At the r²SCAN level, self-trapped holes (a peroxide at charge +2) in amorphous InGaZnO4 (cooled at 270 K/ps) (remark: a learned potential made the glass; not checked against measurements, and a related check on crystals missed) shows a SD of ε(+2/0) over sites at the valence band top of 0.17 eV and an inter-site SD of the +2/0 charge transition level (CTL) with respect to E_VBM, for sites at the top of the VB of 0.20 eV.